{"formula": "rhombohedral Li3Ga2(0001) slab", "sg": "R-3m", "case": "slab thickness = 13.8 Å", "xc": "DFT-r2SCAN", "DOS within ~0.2 eV of EF [states/eV per atom]": 0.372}
{"formula": "HfTa2Ge2Si4", "case": "(001) thin film, slab thickness of about 13 Å, surface indexed in the ordered cell", "xc": "DFT-PBEsol", "DOS within ~0.2 eV of EF [states/eV per atom]": 0.492}
{"formula": "trigonal Pt3Se4Te2", "sg": "P3m1", "case": "freestanding sheet, 2L", "xc": "DFT-PBE", "remark": "doubtful", "DOS within ~0.2 eV of EF [states/eV per atom]": 0.262}
{"formula": "trigonal InAuNiSn(11-20) slab", "sg": "P3m1", "case": "slab thickness = 6.2 Å", "xc": "DFT-PBE", "remark": "doubtful: the k-mesh, or the interpolation on it, may be too coarse", "DOS within ~0.2 eV of EF [states/eV per atom]": 0.525}
{"formula": "dhcp metallic silver(0001) slab", "case": "slab thickness = 7.0 Å", "xc": "DFT-PBE", "remark": "doubtful", "DOS within ~0.2 eV of EF [states/eV per atom]": 0.310}
{"formula": "In", "sg": "I4/mmm", "case": "(001) surface, 11.3 Å film", "xc": "DFT-PBEsol", "DOS within ~0.2 eV of EF [states/eV per atom]": 0.500}
{"formula": "ZnSnCTe", "sg": "R3m", "xc": "PBE+D3", "DOS within ~0.2 eV of EF [states/eV per atom]": 0.118}
{"formula": "rhombohedral RhCo(11-20) slab", "sg": "R-3m", "case": "slab thickness = 7.9 Å", "xc": "DFT-PBE", "DOS within ~0.2 eV of EF [states/eV per atom]": 1.395, "electron spin polarization in an energy window around EF [%]": -34.27, "maximum spin magnetic moment on a single atom [μ_B]": 2.066}
{"formula": "ZrB12", "sg": "Fm-3m", "case": "(001) surface, 11.1 Å film", "xc": "DFT-PBEsol", "DOS within ~0.2 eV of EF [states/eV per atom]": 0.165}
{"formula": "diamond-cubic Ge", "sg": "Fd-3m", "xc": "PBE+rVV10L", "remark": "doubtful", "DOS within ~0.2 eV of EF [states/eV per atom]": 0.018}
{"formula": "Pd2GeSi", "sg": "Pmc21", "case": "(010) surface, 6.3 Å film", "xc": "DFT-PBE", "remark": "doubtful", "DOS within ~0.2 eV of EF [states/eV per atom]": 0.326}
{"formula": "alpha-elemental gallium", "xc": "DFT (LDA)", "DOS within ~0.2 eV of EF [states/eV per atom]": 0.214}
{"formula": "monoclinic HfTiSi4(001) slab", "sg": "C2/m", "case": "slab thickness = 6.4 Å", "xc": "DFT-PBEsol", "DOS within ~0.2 eV of EF [states/eV per atom]": 0.401}
{"formula": "orthorhombic CoNi2Si6(100) slab", "sg": "Immm", "case": "slab thickness = 7.6 Å", "xc": "DFT-r2SCAN", "remark": "doubtful", "DOS within ~0.2 eV of EF [states/eV per atom]": 0.233}
{"formula": "AuIn2", "sg": "P4/nmm", "case": "(100) surface, 8.9 Å film", "xc": "DFT-PBE", "DOS within ~0.2 eV of EF [states/eV per atom]": 0.437}
{"formula": "hexagonal LiZn3", "sg": "P6_3/mmc", "xc": "DFT-PBEsol", "DOS within ~0.2 eV of EF [states/eV per atom]": 0.243}
{"formula": "fcc cobalt metal(001) slab", "case": "slab thickness = 8.7 Å", "xc": "DFT (LDA)", "DOS within ~0.2 eV of EF [states/eV per atom]": 1.278, "electron spin polarization in an energy window around EF [%]": -71.67, "maximum spin magnetic moment on a single atom [μ_B]": 1.789}
{"formula": "CoNiSi4", "case": "(11-20) thin film, approximately 9 Å thick, {110} in cubic notation, with iridium replacing the outermost cobalt", "xc": "DFT-r2SCAN", "DOS within ~0.2 eV of EF [states/eV per atom]": 0.318}
{"formula": "cerium monosulfide", "case": "(110) thin film, slab thickness of about 10 Å", "xc": "DFT-PBE", "remark": "doubtful", "DOS within ~0.2 eV of EF [states/eV per atom]": 3.510}
{"formula": "stage-2 LiC12", "case": "freestanding sheet, 2L", "xc": "PBE+D4", "DOS within ~0.2 eV of EF [states/eV per atom]": 0.139}
{"formula": "trigonal germanium(IV) selenide", "sg": "P-3m1", "case": "freestanding sheet, 3L", "xc": "RPBE+SOC", "DOS within ~0.2 eV of EF [states/eV per atom]": 0.245}
{"formula": "rock-salt titanium(III) nitride(110) slab", "case": "slab thickness = 10.3 Å", "xc": "DFT-PBEsol", "DOS within ~0.2 eV of EF [states/eV per atom]": 0.438}
{"formula": "tetragonal RuCuAl4", "sg": "I422", "xc": "DFT-r2SCAN", "DOS within ~0.2 eV of EF [states/eV per atom]": 0.461}
{"formula": "rhombohedral BaHfCCl", "sg": "R3m", "xc": "DFT-PBE", "DOS within ~0.2 eV of EF [states/eV per atom]": 0.368, "average vF [10⁵ m/s]": 4.893}